PdFeLiF<sub>6</sub> (space group #163) by r2SCAN => formation energy -2.35 eV per atom
SrIBr (strontium bromide iodide) (space group #57) by r2SCAN+rVV10 => formation energy -2.19 eV per atom